Simulation summary

## Ti-O bond-breaking reaction in wet etching of Ti silicate by aqueous H3PO4 (cluster model Ti(OSiH3)2(OH)-OSiH3), with 3 extra explicit water molecules and 1 M etchant, route where the new group first attaches to the metal
ωB97M-V/C-PCM//B3LYP-D4 results
remark: this method missed its lab check; rough, as its top isn't a saddle; the metal has fewer neighbors than in many solids, so may react far more easily than its film; the metal may hold too few waters; ωB97M-V's barriers on metals are below measured ones; forms with a further bridge, which can be much lower, were left out
effective activation Gibbs energy at 25 °C (maximum rise above the lowest preceding minimum, reactants included): 58.9 kJ/mol
log10 of the Eyring rate constant per bond (s⁻¹) at 25 °C and 1 M etchant: 2.5

## the aqueous cleavage of the Si-Ge bond of Si(OH)F2-GeH3 (a cluster model of SiGe) by HF2⁻, 3 further explicit waters, etchant at 1 mol/L, an alternative to the lowest path found, associative path
PBE0-D3(BJ)/SMD//B3LYP-D4 results
remark: this method missed its lab check; ωB97M-V's barriers for Ge and SiGe are far above those from measured etch rates
effective activation Gibbs energy at 25 °C (maximum rise above the lowest preceding minimum, reactants included): 47.6 kJ/mol

## the aqueous cleavage of the Si-O bond of SiF3-OAl(OH)2(H2O) (a cluster model of a silicate of Al) by F⁻, 3 further explicit waters, etchant at 1 mol/L, an alternative to the lowest path found, associative path
LC-ωPBE-D3(BJ)/SMD//B3LYP-D4 results
remark: this method missed its lab check; the metal has fewer neighbors than in many solids, so may react far more easily than its film; the metal may hold too few waters; forms with a further bridge, which can be much lower, were left out
effective activation Gibbs energy at 25 °C (maximum rise above the lowest preceding minimum, reactants included): 41.5 kJ/mol

## oxidation of GeH(SiH3)2–SiH3 (SiGe model cluster) at the Ge–Si bond by CH3COOOH(aq), with 3 more explicit water molecules and 1 mol dm⁻³ etchant, oxidation in more than one step, not the most favourable route found
LC-ωPBE-D3(BJ)/SMD//B3LYP-D4 results
remark: this method missed its lab check; rough, as a constrained structure stands in for a saddle; ωB97M-V's barriers for Ge and SiGe are far above those from measured etch rates
effective activation Gibbs energy at 25 °C (maximum rise above the lowest preceding minimum, reactants included): 123.6 kJ/mol

## oxidation of SiH2(OH)-SiH3 (a cluster analogue of silicon) at its Si-Si linkage by H2O2 plus NH3 in aqueous media, 3 additional explicit water molecules, 1 M preassociated etchant, stepwise oxidation
PBE0-D3(BJ)/SMD//B3LYP-D4 results
remark: this method missed its lab check
effective activation Gibbs energy at 25 °C (maximum rise above the lowest preceding minimum, reactants included): 44.8 kJ/mol
base-10 logarithm of the per-bond Eyring rate in s⁻¹ at 25 °C and a pre-associated etchant concentration of 1 mol L⁻¹: 4.9

## H3O⁺-assisted hydrolysis of Ge(SiH3)2(OH)–SiH3 (a cluster mimicking SiGe) at the Ge–Si bond in water, 3 additional explicit waters, 1 M etchant, alternative (not the lowest) path, dissociative mechanism
ωB97M-V/SMD//B3LYP-D4 results
remark: this method missed its lab check; rough, as a constrained structure stands in for a saddle; probably too high, as the hydronium must stay beside the bond; ωB97M-V's barriers for Ge and SiGe are far above those from measured etch rates
effective activation Gibbs energy at 25 °C (maximum rise above the lowest preceding minimum, reactants included): 195.3 kJ/mol

## NH3-assisted hydrolysis of the Si–Ge bond in the SiGe cluster model SiH(GeH3)2-GeH3 in aqueous solution, microsolvated by 3 extra waters, 1 mol/L etchant, associative route, not the most favorable path found
r²SCAN-D4/SMD//B3LYP-D4 results
remark: this method missed its lab check; rough, as a constrained structure stands in for a saddle; a structure keeps a stray imaginary mode; ωB97M-V's barriers for Ge and SiGe are far above those from measured etch rates
effective activation Gibbs energy at 25 °C (maximum rise above the lowest preceding minimum, reactants included): 87.3 kJ/mol

## the aqueous cleavage of the Sn-O bond of Sn(OH)2F-OSn(OH)3 (a cluster model of SnO2) by H2O2 (keeping its O-O bond), 3 further explicit waters, etchant at 1 mol/L, a path on which the metal first binds the new group
ωB97M-V/C-PCM//B3LYP-D4 results
remark: this method missed its lab check; the metal has fewer neighbors than in many solids, so may react far more easily than its film; the metal may hold too few waters; ωB97M-V's barriers on metals are below measured ones; forms with a further bridge, which can be much lower, were left out
effective activation Gibbs energy at 25 °C (maximum rise above the lowest preceding minimum, reactants included): 58.6 kJ/mol
log10 of the Eyring rate constant per bond (s⁻¹) at 25 °C and 1 M etchant: 2.5

## aqueous Ge(OH)F2-OSiH3 + H3PO4 reaction (Ge–O cleavage, SiGe oxide cluster model), extra explicit waters: 3, etchant: 1 M, mechanism: associative
LC-ωPBE-D3(BJ)/SMD//B3LYP-D4 results
remark: this method missed its lab check
Gibbs free energy barrier at 25 °C (largest rise from the reactants or any preceding minimum, including off-path minima): 38.1 kJ/mol
log10 of the Eyring rate constant per bond (s⁻¹) at 25 °C and 1 M etchant: 6.1

## neutral Ge–O bond hydrolysis in GeH(SiH3)2–OH (SiGe cluster model) in water, associative reaction in pure water with 3 more waters included explicitly
PBE0-D3(BJ)/SMD//B3LYP-D4 results
remark: this method missed its lab check
effective activation Gibbs energy at 25 °C (maximum rise above the lowest preceding minimum, reactants included): 100.5 kJ/mol
decadic logarithm of the Eyring–Polanyi rate per bond in s⁻¹ at 25 °C in neat water: -4.8

## the aqueous cleavage of the Si-C bond of SiF3-CH2OH (a cluster model of a low-k film, as made or after a plasma) by HF2⁻, 3 further explicit waters, etchant at 1 mol/L, associative path
DLPNO-CCSD(T)/CBS//B3LYP-D4 plus ωB97M-V/SMD solvation results
remark: this method missed its lab check
effective activation Gibbs energy at 25 °C (maximum rise above the lowest preceding minimum, reactants included): 112.7 kJ/mol
log10 of the Eyring rate constant per bond (s⁻¹) at 25 °C and 1 M etchant: -7.0

## the aqueous cleavage of the Ga-O bond of Ga(OH)2(H2O)-OSi(OH)3 (a cluster model of a silicate of Ga) by HF, 3 further explicit waters, etchant at 1 mol/L, a path on which the metal first binds the new group
LC-ωPBE-D3(BJ)/SMD//B3LYP-D4 results
remark: this method missed its lab check; the metal has fewer neighbors than in many solids, so may react far more easily than its film; the metal may hold too few waters; ωB97M-V's barriers on metals are below measured ones; forms with a further bridge, which can be much lower, were left out
effective activation Gibbs energy at 25 °C (maximum rise above the lowest preceding minimum, reactants included): 33.8 kJ/mol
log10 of the Eyring rate constant per bond (s⁻¹) at 25 °C and 1 M etchant: 6.9

## OH⁻ attack on a Zr(OH)2F-OZr(OH)3 cluster representing ZrO2 with Zr–O bond rupture in aqueous medium, extra explicit H2O: 3, etchant: 1 mol/L, reaction type: hydrolysis
r²SCAN-D4/SMD//B3LYP-D4 results
remark: this method missed its lab check; the metal has fewer neighbors than in many solids, so may react far more easily than its film; the metal may hold too few waters; ωB97M-V's barriers on metals are below measured ones; forms with a further bridge, which can be much lower, were left out
effective activation Gibbs energy at 25 °C (maximum rise above the lowest preceding minimum, reactants included): 46.3 kJ/mol

## HF-mediated Si–O bond scission in the SiO2 model cluster SiF3-OSi(OH)3 in water, no added explicit waters, c(etchant) = 1 mol dm⁻³, via an associative pathway
ωB97M-V/SMD//B3LYP-D4 results
remark: this method missed its lab check
effective activation Gibbs energy at 25 °C (maximum rise above the lowest preceding minimum, reactants included): 101.8 kJ/mol
log10 of the Eyring rate constant per bond (s⁻¹) at 25 °C and 1 M etchant: -5.0
log_10 of the second-order transition-state theory rate constant per bond in M⁻¹ s⁻¹ (25 °C, dilute limit): -5.0

## the aqueous cleavage of the Si-Si bond of Si(OH)3-SiH2PH2 (a cluster model of phosphorus-doped silicon) by water, 3 further explicit waters, in pure water, associative path
LC-ωPBE-D3(BJ)/SMD//B3LYP-D4 results
remark: this method missed its lab check
effective activation Gibbs energy at 25 °C (maximum rise above the lowest preceding minimum, reactants included): 110.0 kJ/mol
decadic logarithm of the Eyring–Polanyi rate per bond in s⁻¹ at 25 °C in neat water: -6.5

## oxidation of Ge(OH)3–SiH3 (SiGe model cluster) at the Ge–Si bond by CH3COOOH(aq), 3 additional explicit water molecules, 1 M etchant, stepwise oxidation
ωB97M-V/SMD//B3LYP-D4 results
remark: this method missed its lab check; ωB97M-V's barriers for Ge and SiGe are far above those from measured etch rates
effective activation Gibbs energy at 25 °C (maximum rise above the lowest preceding minimum, reactants included): 66.6 kJ/mol
log10 of the Eyring rate constant per bond (s⁻¹) at 25 °C and 1 M etchant: 1.1
log_10 of the second-order transition-state theory rate constant per bond in M⁻¹ s⁻¹ (25 °C, dilute limit): 1.1

## aqueous cleavage of the Si-As bond of SiH2(OH)-AsH2 (a cluster model of arsenic-doped silicon) by HF2⁻ with NH4⁺, 3 extra explicit H2O, [preassociated etchant] = 1 M, associative mechanism
ωB97M-V/SMD//B3LYP-D4 results
remark: this method missed its lab check
effective activation Gibbs energy at 25 °C (maximum rise above the lowest preceding minimum, reactants included): 51.5 kJ/mol
base-10 logarithm of the per-bond Eyring rate in s⁻¹ at 25 °C and a pre-associated etchant concentration of 1 mol L⁻¹: 3.8

## the aqueous cleavage of the Ti-N bond of Ti(NH2)3-NHTi(NH2)3 (a cluster model of a nitrogen-rich nitride of Ti) by HF2⁻, 3 further explicit waters, etchant at 1 mol/L, a path on which the metal first binds the new group
r²SCAN-D4/SMD//B3LYP-D4 results
remark: this method missed its lab check; rough, as its top isn't a saddle; the metal has fewer neighbors than in many solids, so may react far more easily than its film; the metal may hold too few waters; ωB97M-V's barriers on metals are below measured ones; forms with a further bridge, which can be much lower, were left out
Gibbs free energy barrier at 25 °C (largest rise from the reactants or any preceding minimum, including off-path minima): 38.5 kJ/mol
log10 of the Eyring rate constant per bond (s⁻¹) at 25 °C and 1 M etchant: 6.1

## the aqueous cleavage of the Ge-Ge bond of Ge(GeH3)(OH)2-GeH3 (a cluster model of germanium) by F⁻, no further explicit waters, etchant at 1 mol/L, associative path
ωB97M-V/C-PCM//B3LYP-D4 results
remark: this method missed its lab check; with so few waters the barrier may be far off; ωB97M-V's barriers for Ge and SiGe are far above those from measured etch rates
effective activation Gibbs energy at 25 °C (maximum rise above the lowest preceding minimum, reactants included): 73.6 kJ/mol
log10 of the Eyring rate constant per bond (s⁻¹) at 25 °C and 1 M etchant: -0.1

## NH3-mediated oxidation of the Ge-H linkage of cluster GeH2(SiH3)-H (SiGe model) by H2O2 in H2O, concerted oxidation pathway, 3 extra explicit waters, 1 mol L⁻¹ pre-associated etchant
LC-ωPBE-D3(BJ)/SMD//B3LYP-D4 results
remark: this method missed its lab check; B3LYP-D4 and ωB97M-V disagree, so the saddle may be misplaced; ωB97M-V's barriers for Ge and SiGe are far above those from measured etch rates
effective activation Gibbs energy at 25 °C (maximum rise above the lowest preceding minimum, reactants included): 181.5 kJ/mol
base-10 logarithm of the per-bond Eyring rate in s⁻¹ at 25 °C and a pre-associated etchant concentration of 1 mol L⁻¹: -19.0

## combined attack of H3PO4 and H3O⁺ on a Si(OH)2F-OSi(OH)3 cluster representing SiO2 with Si–O bond rupture in aqueous medium, microsolvated by 3 additional H2O, c(preassociated etchant) = 1 mol/L, competing associative path, not the lowest path found
ωB97M-V/C-PCM//B3LYP-D4 results
remark: this method missed its lab check
effective activation Gibbs energy at 25 °C (maximum rise above the lowest preceding minimum, reactants included): 74.4 kJ/mol

## the aqueous cleavage of the Si-H bond of SiH(GeH3)2-H (a cluster model of SiGe) by water (helped by H3PO4), 3 further explicit waters, etchant at 1 mol/L, direct path with no adduct
ωB97M-V/C-PCM//B3LYP-D4 results
remark: this method missed its lab check
effective activation Gibbs energy at 25 °C (maximum rise above the lowest preceding minimum, reactants included): 149.0 kJ/mol
log10 of the Eyring rate constant per bond (s⁻¹) at 25 °C and 1 M etchant: -13.3

## the aqueous cleavage of the Ge-Si bond of Ge(OH)F2-SiH3 (a cluster model of SiGe) by HF, 3 further explicit waters, etchant at 1 mol/L, associative path
ωB97M-V/SMD//B3LYP-D4 results
remark: this method missed its lab check; ωB97M-V's barriers for Ge and SiGe are far above those from measured etch rates
effective activation Gibbs energy at 25 °C (maximum rise above the lowest preceding minimum, reactants included): 193.7 kJ/mol
log10 of the Eyring rate constant per bond (s⁻¹) at 25 °C and 1 M etchant: -21.1
log_10 of the second-order transition-state theory rate constant per bond in M⁻¹ s⁻¹ (25 °C, dilute limit): -21.1

## Si–N bond-breaking reaction between HF and Si(NH2)2(OH)-NHSiH3 (silicon nitride in the cluster approximation) under aqueous conditions, cluster-continuum, 1 added explicit waters, etchant at 1 M, addition–elimination via an adduct
LC-ωPBE-D3(BJ)/SMD//B3LYP-D4 results
remark: this method missed its lab check; probably overstates the barrier, as another protonated group would leave first; ωB97M-V's Si-N barriers are far below those from measured etch rates
effective activation Gibbs energy at 25 °C (maximum rise above the lowest preceding minimum, reactants included): 73.8 kJ/mol
log10 of the Eyring rate constant per bond (s⁻¹) at 25 °C and 1 M etchant: -0.1

## neutral In–N bond hydrolysis in InCl2(H2O)–NHIn(OH)2(H2O) (InN cluster model) in water, +3 explicit H2O, pure H2O, hydrolysis
ωB97M-V/SMD//B3LYP-D4 results
remark: this method missed its lab check; the metal has fewer neighbors than in many solids, so may react far more easily than its film; the metal may hold too few waters; ωB97M-V's barriers on metals are below measured ones; forms with a further bridge, which can be much lower, were left out
effective activation Gibbs energy at 25 °C (maximum rise above the lowest preceding minimum, reactants included): 59.9 kJ/mol
decadic logarithm of the Eyring–Polanyi rate per bond in s⁻¹ at 25 °C in neat water: 2.3

## the aqueous cleavage of the Si-N bond of SiF3-NHSiH3 (a cluster model of silicon nitride) by OH⁻, no further explicit waters, etchant at 1 mol/L, associative path
ωB97M-V/SMD//B3LYP-D4 results
remark: this method missed its lab check; with so few waters the barrier may be far off; ωB97M-V's Si-N barriers are far below those from measured etch rates
effective activation Gibbs energy at 25 °C (maximum rise above the lowest preceding minimum, reactants included): 117.7 kJ/mol
log10 of the Eyring rate constant per bond (s⁻¹) at 25 °C and 1 M etchant: -7.8

## wet-etch reaction in which liquid water breaks the Ge-Ge bond of germanium modeled as a GeH2(GeH3)-GeH3 cluster, no added explicit waters, c(etchant) = 1 mol dm⁻³, adduct-free direct pathway
LC-ωPBE-D3(BJ)/SMD//B3LYP-D4 results
remark: this method missed its lab check; ωB97M-V's barriers for Ge and SiGe are far above those from measured etch rates
effective activation Gibbs energy at 25 °C (maximum rise above the lowest preceding minimum, reactants included): 218.2 kJ/mol
decadic logarithm of the Eyring–Polanyi rate per bond in s⁻¹ at 25 °C in neat water: -25.4

## HF2⁻ attack on a Ge(OH)3-OGe(OH)3 cluster representing GeO2 with Ge–O bond rupture in aqueous medium, cluster-continuum, 1 added explicit waters, etchant at 1 M, addition–elimination via an adduct
ωB97M-V/SMD//B3LYP-D4 results
remark: this method missed its lab check; with so few waters the barrier may be far off
effective activation Gibbs energy at 25 °C (maximum rise above the lowest preceding minimum, reactants included): 21.8 kJ/mol
log10 of the Eyring rate constant per bond (s⁻¹) at 25 °C and 1 M etchant: 9.0
log_10 of the second-order transition-state theory rate constant per bond in M⁻¹ s⁻¹ (25 °C, dilute limit): 9.6

## the aqueous cleavage of the In-O bond of In(OH)2(H2O)-OGa(OH)2(H2O) (a cluster model of an oxide of In, Ga, Zn or Sn, such as IGZO or ITO) by HF with H3O⁺, 3 further explicit waters, etchant at 1 mol/L, its parts already together, a path on which the metal first binds the new group
PBE0-D3(BJ)/SMD//B3LYP-D4 results
remark: this method missed its lab check; the metal has fewer neighbors than in many solids, so may react far more easily than its film; the metal may hold too few waters; ωB97M-V's barriers on metals are below measured ones; forms with a further bridge, which can be much lower, were left out
effective activation Gibbs energy at 25 °C (maximum rise above the lowest preceding minimum, reactants included): 48.9 kJ/mol
base-10 logarithm of the per-bond Eyring rate in s⁻¹ at 25 °C and a pre-associated etchant concentration of 1 mol L⁻¹: 4.2

## acid-promoted Al-O bond hydrolysis of Al(OH)2(H2O)-OSi(OH)3 by H3O⁺ in aqueous solution (cluster model of Al silicate), extra explicit H2O: 3, etchant: 1 mol/L, reaction type: hydrolysis
PBE0-D3(BJ)/SMD//B3LYP-D4 results
remark: this method missed its lab check; the metal has fewer neighbors than in many solids, so may react far more easily than its film; the metal may hold too few waters; ωB97M-V's barriers on metals are below measured ones; forms with a further bridge, which can be much lower, were left out
effective activation Gibbs energy at 25 °C (maximum rise above the lowest preceding minimum, reactants included): 34.8 kJ/mol
log10 of the Eyring rate constant per bond (s⁻¹) at 25 °C and 1 M etchant: 6.7

## HCl-mediated Hf–O bond scission in the HfO2 model cluster Hf(OH)F2-OHf(OH)3 in water, reactants plus 3 explicit H2O, preformed etchant complex conc. 1 M, incoming group attaches to the metal first
PBE0-D3(BJ)/SMD//B3LYP-D4 results
remark: this method missed its lab check; the metal has fewer neighbors than in many solids, so may react far more easily than its film; the metal may hold too few waters; ωB97M-V's barriers on metals are below measured ones; forms with a further bridge, which can be much lower, were left out
effective activation Gibbs energy at 25 °C (maximum rise above the lowest preceding minimum, reactants included): 61.1 kJ/mol
base-10 logarithm of the per-bond Eyring rate in s⁻¹ at 25 °C and a pre-associated etchant concentration of 1 mol L⁻¹: 2.1

## the aqueous cleavage of the Si-N bond of Si(NH2)(OH)2-NHSiH3 (a cluster model of silicon nitride) by HF2⁻ with NH4⁺, 3 further explicit waters, etchant at 1 mol/L, its parts already together, an alternative to the lowest path found, associative path
ωB97M-V/SMD//B3LYP-D4 results
remark: this method missed its lab check; ωB97M-V's Si-N barriers are far below those from measured etch rates
effective activation Gibbs energy at 25 °C (maximum rise above the lowest preceding minimum, reactants included): 52.7 kJ/mol